{"compound": "C₁₄H₁₆As₂S₆", "space_group": "P1̄, triclinic", "system": "at 4 gigapascals", "method": "HSE06+D3(BJ)", "theoretical smallest direct gap [eV]": 1.260}
{"compound": "Rb2LiSbF6", "space_group": "Fm-3m", "method": "DFT (PBEsol)", "energy of formation [eV/atom]": -2.6}
{"compound": "Na₂LiWO₃H₃", "space_group": "R3, rhombohedral", "method": "DFT (r2SCAN)", "mean electron mass [m_e]": 3.33}
{"compound": "CoNiSi₄", "space_group": "Pmmn, orthorhombic", "system": "biaxially strained by +3% in the (100) plane, cell otherwise fixed", "method": "DFT (r2SCAN)", "density of states within about 0.4 eV of the Fermi level [states/eV per atom]": 0.202, "energy relative to the unstrained cell [meV/atom]": 28.10, "mean in-plane stress, positive in tension [GPa]": 11.25}
{"compound": "HgMnSeTe", "space_group": "P3m1, trigonal", "method": "PBEsol+SOC", "density of states within about 0.2 eV of the Fermi level [states/eV per atom]": 0.106, "largest spin moment on one atom [μB]": 4.362, "largest orbital moment on one atom, in size [μB]": 0.025}
{"compound": "HgSnSeTe", "space_group": "P6₃mc, hexagonal", "system": "at 4.5 gigapascals", "method": "DFT-LDA", "volume [Å³/atom]": 27}
{"compound": "ScZnAlSn", "space_group": "Pmmm, orthorhombic", "method": "DFT-LDA", "bulk modulus [GPa]": 87}
{"compound": "Mg₂ScPd₉", "space_group": "R3̄m, rhombohedral", "system": "at 12 gigapascals", "method": "PET-OMat-S (machine-learned potential)", "volume [Å³/atom]": 16}